compound; space group; theory; bulk modulus K [GPa]
Nb2Pd2Pt; Cmcm, #63; SevenNet-0 (machine-learned potential); 165
Sc2CF2; R-3m; SevenNet-l3i5+D3(BJ) (machine-learned potential); 75
BaSr3Pd; Pm-3m, #221; hybrid DFT (HSE06); 18
CsSnFBr2; P21/m, #11; DFT (PBEsol); 15
Ta2Re4W; C2/m, #12; PET-OMAD-S (machine-learned potential); 300
TlInCl6; C2, #5; vdW-DF-C09; 18
Al5GaP2As4; C2, #5; SevenNet-l3i5 (machine-learned potential); 80
Zn2Sn2P3As; C2; DFT (PBEsol); 70